AlIrZr [Pnma, no. 62]
functional: r2SCAN
mean net atomic charge of Zr from Bader analysis: 1.67 e
mean net atomic charge of Ir from Bader analysis: -3.44 e
mean net atomic charge of Al from Bader analysis: 1.77 e

K3PaTe6Ti2 [C2/m, no. 12]
functional: r2SCAN+rVV10
mean net atomic charge of K from Bader analysis: 0.78 e
mean net atomic charge of Pa from Bader analysis: 1.89 e
mean net atomic charge of Ti from Bader analysis: 1.37 e
mean net atomic charge of Te from Bader analysis: -1.16 e

CaGaSi [P-6m2]
functional: r2SCAN
mean net atomic charge of Ca from Bader analysis: 1.37 e
mean net atomic charge of Ga from Bader analysis: -0.52 e
mean net atomic charge of Si from Bader analysis: -0.86 e

Ge2ScZr2 [P4/mbm, no. 127]
functional: r2SCAN
mean net atomic charge of Sc from Bader analysis: 1.35 e
mean net atomic charge of Zr from Bader analysis: 1.10 e
mean net atomic charge of Ge from Bader analysis: -1.78 e

AsC2Nb3 [P63/mmc, no. 194]
functional: r2SCAN
mean net atomic charge of Nb from Bader analysis: 1.59 e
mean net atomic charge of C from Bader analysis: -1.85 e
mean net atomic charge of As from Bader analysis: -1.08 e

Ca2CuO6Tc [P21/c, no. 14]
functional: r2SCAN+U
mean net atomic charge of Ca from Bader analysis: 1.61 e
mean net atomic charge of Cu from Bader analysis: 1.21 e
mean net atomic charge of Tc from Bader analysis: 2.52 e
mean net atomic charge of O from Bader analysis: -1.16 e

CsF7Pb2Rb2 [C2/m, no. 12]
functional: r2SCAN
mean net atomic charge of Cs from Bader analysis: 0.92 e
mean net atomic charge of Rb from Bader analysis: 0.90 e
mean net atomic charge of Pb from Bader analysis: 1.56 e
mean net atomic charge of F from Bader analysis: -0.83 e

Co3Te8 [R-3, no. 148]
functional: r2SCAN
mean net atomic charge of Co from Bader analysis: 0.20 e
mean net atomic charge of Te from Bader analysis: -0.08 e

HfZr3Nb [P-1]
functional: r2SCAN
mean net atomic charge of Hf from Bader analysis: -0.18 e
mean net atomic charge of Zr from Bader analysis: 0.29 e
mean net atomic charge of Nb from Bader analysis: -0.69 e

Li3O12SnV4 [P1, no. 1]
functional: r2SCAN+U
mean net atomic charge of Li from Bader analysis: 0.91 e
mean net atomic charge of Sn from Bader analysis: 2.54 e
mean net atomic charge of V from Bader analysis: 2.23 e
mean net atomic charge of O from Bader analysis: -1.18 e

Li3S4TiTl [P-43m, no. 215]
functional: r2SCAN+rVV10
mean net atomic charge of Li from Bader analysis: 0.89 e
mean net atomic charge of Tl from Bader analysis: 0.68 e
mean net atomic charge of Ti from Bader analysis: 1.75 e
mean net atomic charge of S from Bader analysis: -1.27 e

AuCo4Hf [F-43m, no. 216]
functional: r2SCAN
mean net atomic charge of Hf from Bader analysis: 1.68 e
mean net atomic charge of Co from Bader analysis: -0.20 e
mean net atomic charge of Au from Bader analysis: -0.89 e

TlLaI [R-3m]
functional: r2SCAN+rVV10
mean net atomic charge of Tl from Bader analysis: -0.90 e
mean net atomic charge of La from Bader analysis: 1.61 e
mean net atomic charge of I from Bader analysis: -0.71 e

BiI3Pb6Sb2 [C2/m, no. 12]
functional: r2SCAN+rVV10
mean net atomic charge of Pb from Bader analysis: 0.64 e
mean net atomic charge of Bi from Bader analysis: -0.64 e
mean net atomic charge of Sb from Bader analysis: -0.74 e
mean net atomic charge of I from Bader analysis: -0.57 e

Au5InSb [P4/mmm, no. 123]
functional: r2SCAN
mean net atomic charge of Au from Bader analysis: -0.31 e
mean net atomic charge of In from Bader analysis: 0.93 e
mean net atomic charge of Sb from Bader analysis: 0.61 e

Nb4GaB2P [P-6m2]
functional: r2SCAN
mean net atomic charge of Nb from Bader analysis: 1.28 e
mean net atomic charge of Ga from Bader analysis: -0.67 e
mean net atomic charge of B from Bader analysis: -1.61 e
mean net atomic charge of P from Bader analysis: -1.23 e

Ba2Ge4Pd3Rh [P-4m2, no. 115]
functional: r2SCAN
mean net atomic charge of Ba from Bader analysis: 1.28 e
mean net atomic charge of Rh from Bader analysis: -0.57 e
mean net atomic charge of Pd from Bader analysis: -0.65 e
mean net atomic charge of Ge from Bader analysis: -0.01 e

EuAsO2Cl [P21/m]
functional: r2SCAN
mean net atomic charge of Eu from Bader analysis: 1.62 e
mean net atomic charge of As from Bader analysis: 1.73 e
mean net atomic charge of O from Bader analysis: -1.27 e
mean net atomic charge of Cl from Bader analysis: -0.80 e

AtBr3In4 [Cmmm, no. 65]
functional: r2SCAN+rVV10
mean net atomic charge of In from Bader analysis: 0.67 e
mean net atomic charge of At from Bader analysis: -0.54 e
mean net atomic charge of Br from Bader analysis: -0.72 e

La4As3O4 [Amm2]
functional: r2SCAN
mean net atomic charge of La from Bader analysis: 2.01 e
mean net atomic charge of As from Bader analysis: -0.87 e
mean net atomic charge of O from Bader analysis: -1.36 e

Ta2NbMo [F-43m]
functional: r2SCAN
mean net atomic charge of Ta from Bader analysis: 0.07 e
mean net atomic charge of Nb from Bader analysis: 0.43 e
mean net atomic charge of Mo from Bader analysis: -0.57 e

Pr3TaO7 [Cmcm]
functional: r2SCAN
mean net atomic charge of Pr from Bader analysis: 2.23 e
mean net atomic charge of Ta from Bader analysis: 3.01 e
mean net atomic charge of O from Bader analysis: -1.39 e

scheelite CeNbO4
functional: r2SCAN+U
mean net atomic charge of Ce from Bader analysis: 2.24 e
mean net atomic charge of Nb from Bader analysis: 2.76 e
mean net atomic charge of O from Bader analysis: -1.25 e

LaNaSe4Sr2 [P2/m, no. 10]
functional: r2SCAN+rVV10
mean net atomic charge of Na from Bader analysis: 0.86 e
mean net atomic charge of Sr from Bader analysis: 1.50 e
mean net atomic charge of La from Bader analysis: 1.86 e
mean net atomic charge of Se from Bader analysis: -1.43 e